DFT results

Crystal, Space group, Case, Method, Remark, Result
Ca2Pd3Ag, "R-3m, No. 166", "neutral antisite Ag on the Pd sublattice, 24-atom supercell, elemental reference states", DFT-PBEsol, -, E_f 0.52 eV
Ca2PtPd3Ga4, "C222, No. 21", "Zn on the Ga site (site 2 of 3), 1-in-12 replacement", DFT-HSE06, -, energy of substitution 0.27 eV
SrTa2O6, "C2/m, No. 12", -, MACE-MPA-0 (machine-learned potential), -, bulk modulus K 94 GPa
NbAs2, "C2/m, No. 12", "Cr on the Nb site, 10% Cr doping", PBEsol+DMFT, -, highest long-lived on-site d-electron moment in the paramagnetic (PM) phase 0.762 Bohr magnetons; max. instantaneous d moment 2.223 Bohr magnetons
Pd2Al, Pnma, -, MEAM (force field), -, average volume per atom 13.6 Å3/atom
Be25As2Te27, Imm2, close pair, OFR2, -, calculated max. energy gap near E_F 0.566 eV; calculated occupied-unoccupied gap 0.566 eV
Ba4CuPt7, P2/m, far pair, r²SCAN+SOC, doubtful: it includes the strain energy of another functional's geometry, pair association energy (negative favors association) -0.024 eV
Li2FeBr4, "Cmmm, No. 65", "Bi on the Fe site, 1-in-4 replacement", DFT-r2SCAN, doubtful, calculated max. energy gap near E_F 1.377 eV; calculated occupied-unoccupied gap 0.098 eV
AuAgSb (110), "F-43m, No. 216", 13.6 Å thick layer, DFT-r2SCAN, -, density of states within about 0.2 eV of the Fermi energy 0.384 states/eV per atom
YB6, "Pm-3m, No. 221", "Sn on the Y site, 1-in-8 replacement", DFT-HSE06, -, energy of substitution 4.85 eV
Ca3MnGa3Ge2 (10-10), "P-62m, No. 189", 12.0 Å thick layer, DFT-r2SCAN, -, mean nearest-neighbor separation 2.778 angstrom; film thickness measured between the outermost atomic centers 11.18 angstrom; separation of the closest pair of atoms 2.651 angstrom
U3Fe2Si7, "P2/m, No. 10", "Zr on the U site (next to 2 Fe and 12 Si), 1-in-6 replacement", DFT-PBEsol, -, energy of substitution -0.50 eV
TaNb3Se3S3, "Pm, No. 6", -, DFT (LDA), doubtful: it includes the strain energy of another functional's geometry, E_form -1.07 eV atom⁻¹
BaLaZnNbO6, "P1, No. 1", "S on the O site (site 3 of 6), 1-in-24 replacement", DFT-PBEsol, -, calculated max. energy gap near E_F 2.870 eV; calculated occupied-unoccupied gap 2.870 eV
Y6AlTe2, P-62m, "neutral Te interstitial, 27-atom cell", vdW-DF3-opt1, -, density of states within about 0.4 eV of the Fermi energy 0.948 states/eV per atom
MgZnSSe, "Cm, No. 8", "Cu on the Zn site (next to 1 S and 3 Se), 1-in-8 replacement", AM05, doubtful: it includes the strain energy of another functional's geometry, energy of substitution 1.76 eV